Computed values

PBEsol on HSE06 geometries run on amorphous Al2O3/amorphous InGaZnO4 heterostructure, model's 21 Al atoms bonded to four O in the amorphous Al2O3 in a stack (remark: atoms' shifts narrowly missed their lab check; one small model of the interface; the frozen core made Al's shifts 12% off in test molecules) finished: mean initial-state Al 2p binding-energy shift (relative to the mean line inside the amorphous Al2O3) = -0.04 eV, lowest initial-state Al 2p binding-energy shift (relative to the mean line inside the amorphous Al2O3) = -0.64 eV, highest initial-state Al 2p binding-energy shift (relative to the mean line inside the amorphous Al2O3) = 0.72 eV
PBEsol on HSE06 geometries run on Al2O3 on GaAs(001) (As-term.), model's 26 Al atoms bonded to four O in the amorphous Al2O3 in a stack (remark: atoms' shifts narrowly missed their lab check; one small model of the interface; the frozen core made Al's shifts 12% off in test molecules) finished: mean initial-state Al 2p binding-energy shift (relative to the mean line inside the amorphous Al2O3) = 0.06 eV, lowest initial-state Al 2p binding-energy shift (relative to the mean line inside the amorphous Al2O3) = -0.93 eV, highest initial-state Al 2p binding-energy shift (relative to the mean line inside the amorphous Al2O3) = 0.66 eV
PBEsol on r2SCAN geometries run on amorphous HfO2 layer between (001)-oriented Ti3AlC electrodes, model's 3 Al atoms bonded to seven Ti and one O in the electrode in a stack (remark: atoms' shifts narrowly missed their lab check; one small model of the interface; the stack's own moments are left out; the frozen core made Al's shifts 12% off in test molecules) finished: mean initial-state Al 2p binding-energy shift (relative to the mean line inside the electrode) = 0.49 eV, lowest initial-state Al 2p binding-energy shift (relative to the mean line inside the electrode) = 0.36 eV, highest initial-state Al 2p binding-energy shift (relative to the mean line inside the electrode) = 0.61 eV
PBEsol on r2SCAN geometries run on W(110)/amorphous Al2O3/W(110) stack, model's 21 Al atoms bonded to five O in the amorphous Al2O3 in a stack (remark: atoms' shifts narrowly missed their lab check; one small model of the interface; the stack has a lower, rebuilt form; the shift's zero is unsure by a few tenths of an eV; the frozen core made Al's shifts 12% off in test molecules) finished: mean initial-state Al 2p binding-energy shift (relative to the mean line 3 to 5.5 Å from the metal in the amorphous Al2O3) = 0.01 eV, lowest initial-state Al 2p binding-energy shift (relative to the mean line 3 to 5.5 Å from the metal in the amorphous Al2O3) = -0.52 eV, highest initial-state Al 2p binding-energy shift (relative to the mean line 3 to 5.5 Å from the metal in the amorphous Al2O3) = 0.49 eV